DFT results

Within ωB97X-D3(BJ), the reactant complex of the gas-phase silylation YCl3 + Si2H6 → Y(SiH3)Cl2 + SiH3Cl (singlet) is found to have an entropy at 298 K and 1 bar relative to the separated reactants of -150.7 J/(mol K), a Y-H distance (additional bond between the two reactants) of 2.38 Å, a Y-H Mayer bond order (additional bond between the two reactants) of 0.14, a Y-Si distance (additional bond between the two reactants) of 3.31 Å, a Y-Si Mayer bond order (additional bond between the two reactants) of 0.13 and a total Hirshfeld charge on the first reactant's atoms of -0.21 e. Within ωB97X-D3(BJ), the post-reaction complex of the ligand exchange In(CH3)3 + AlH3 → InH(CH3)2 + AlH2(CH3) in the gas phase (in the singlet electronic state) is found to have an entropy at 298 K and 1 bar relative to the separated reactants of -156.9 J/(mol K), a In-Al distance (additional bond between the two reactants) of 2.76 Å, a In-Al Mayer bond order (additional bond between the two reactants) of 0.25, a In-H distance (additional bond between the two reactants) of 1.96 Å, a In-H Mayer bond order (additional bond between the two reactants) of 0.35 and a total Hirshfeld charge on the first reactant's atoms of 0.06 e. the product complex of the gas-phase abstraction TaH3Cp2 + OH → TaH2Cp2 + H2O (doublet state) was studied in ωB97X-D3(BJ), where its entropy at 298 K and 1 bar relative to the separated reactants equals -106.5 J/(mol K), its total Hirshfeld charge on the first reactant's atoms equals 0.18 e and its net spin population on the first reactant's atoms equals 0.99. Within ωB97X-D3(BJ), an intermediate in the gas-phase addition of HCHO to WO2Cl2 to form W(HCOO)(OH)Cl2 (singlet, whose only reacting bonds are the old H-C and the new C-O) is found to have an entropy at 298 K and 1 bar relative to the separated reactants of -173.2 J/(mol K), a W-O distance (additional bond between the two reactants) of 1.93 Å, a W-O Mayer bond order (additional bond between the two reactants) of 1.03 and a total Hirshfeld charge on the first reactant's atoms of 0.05 e. Within ωB97X-D3(BJ), an intermediate of the gas-phase ligand exchange Co(tmeda)Cl2 + AlH3 → CoH(tmeda)Cl + AlH2Cl (quartet, with both the old and the new bonds; tmeda: tetramethylethylenediamine) is found to have an entropy at 298 K and 1 bar relative to the separated reactants of -153.5 J/(mol K), a Co-Al distance (additional bond between the two reactants) of 2.79 Å, a Co-Al Mayer bond order (additional bond between the two reactants) of 0.22, a total Hirshfeld charge on the first reactant's atoms of 0.18 e and a net spin population on the first reactant's atoms of 2.93. the post-reaction complex of the ligand exchange MoF6 + Al(CH3)2Cl → MoClF5 + Al(CH3)2F in the gas phase (in the singlet electronic state) was studied in ωB97X-D3(BJ), where its entropy at 298 K and 1 bar relative to the separated reactants equals -175.4 J/(mol K), its F-Al distance (additional bond between the two reactants) equals 1.83 Å, its F-Al Mayer bond order (additional bond between the two reactants) equals 0.52 and its total Hirshfeld charge on the first reactant's atoms equals -0.07 e. Within ωB97X-D3(BJ) (ωB97X-V for some structures), the product complex of the gas-phase ligand exchange MoF6 + Al(N(CH3)2)3 → Mo(N(CH3)2)F5 + Al(N(CH3)2)2F (in the singlet electronic state) is found to have an entropy at 298 K and 1 bar relative to the separated reactants of -139.8 J/(mol K). Within ωB97X-D3(BJ), the post-reaction complex of the ligand exchange BBr3 + AlCl3 → BBr2Cl + AlBrCl2 in the gas phase (in the singlet electronic state) is found to have an entropy at 298 K and 1 bar relative to the separated reactants of -143.8 J/(mol K), a Br-Al distance (additional bond between the two reactants) of 2.62 Å, a Br-Al Mayer bond order (additional bond between the two reactants) of 0.41 and a total Hirshfeld charge on the first reactant's atoms of 0.07 e. Within ωB97X-D3(BJ), an intermediate of the gas-phase oxidative addition Rh(acac)(CO) + SiH2Cl2 → Rh(SiH2Cl)(acac)Cl(CO) (singlet, with both the old and the new bonds; acac: acetylacetonate) is found to have an entropy at 298 K and 1 bar relative to the separated reactants of -171.6 J/(mol K) and a total Hirshfeld charge on the first reactant's atoms of 0.03 e. the post-reaction complex of the ligand exchange WOF4 + AlCl3 → WOClF3 + AlCl2F in the gas phase (in the singlet electronic state) was studied in ωB97X-D3(BJ) (ωB97X-V for some structures), where its entropy at 298 K and 1 bar relative to the separated reactants equals -169.6 J/(mol K). Within ωB97X-D3(BJ), the post-reaction complex of the abstraction Nb(CH3)3Cl2 + H → Nb(CH3)3Cl + HCl in the gas phase (doublet state) is found to have an entropy at 298 K and 1 bar relative to the separated reactants of -45.3 J/(mol K), a total Hirshfeld charge on the first reactant's atoms of -0.16 e and a net spin population on the first reactant's atoms of 1.00. the RuCl2(CO)3···SiH4 precursor complex on the gas-phase silylation pathway to Ru(SiH3)Cl(CO)3 + HCl (in the singlet electronic state) was studied in ωB97X-D3(BJ), where its entropy at 298 K and 1 bar relative to the separated reactants equals -142.2 J/(mol K), its Ru-H distance (additional bond between the two reactants) equals 1.74 Å, its Ru-H Mayer bond order (additional bond between the two reactants) equals 0.36, its Cl-Si distance (additional bond between the two reactants) equals 2.96 Å, its Cl-Si Mayer bond order (additional bond between the two reactants) equals 0.12 and its total Hirshfeld charge on the first reactant's atoms equals -0.06 e.